With DFT (PBEsol), we obtain for CaIn2I4 [#12] a lowest optical phonon at the zone centre (negative if imaginary) of 27.52 cm⁻¹.

Calculations on CaSc2Ni [#123] with MACE-MPA-0 (machine-learned potential) yield a lowest optical phonon at the zone centre (negative if imaginary) of 88.07 cm⁻¹.

Calculations on Fe3Pt12Al [#123] with PET-OMat-S (machine-learned potential) (remark: not the ground state) yield a lowest optical phonon at the zone centre (negative if imaginary) of 43.51 cm⁻¹.

Calculations on TiCoCu [#107] with EAM (force field) (remark: doubtful: it relaxed to a cell whose proportions differ from the given one's by over 8%) yield a lowest optical phonon at the zone centre (negative if imaginary) of 213.5 cm⁻¹.

Calculations on Cs2YScTe4 [#164] with SevenNet-l3i5 (machine-learned potential) yield a lowest optical phonon at the zone centre (negative if imaginary) of 24.67 cm⁻¹.

Calculations on Sc3Ag2In [P4/mmm] with PET-OMat-S (machine-learned potential) yield a lowest optical phonon at the zone centre (negative if imaginary) of 72.77 cm⁻¹.

With DFT (PBEsol), we obtain for PuAl2 [#227] (remark: not the ground state) a lowest optical phonon at the zone centre (negative if imaginary) of 56.45 cm⁻¹.

Calculations on CuTa2O6 [P-421m] with SevenNet-l3i5 (machine-learned potential) yield a lowest optical phonon at the zone centre (negative if imaginary) of 48.74 cm⁻¹.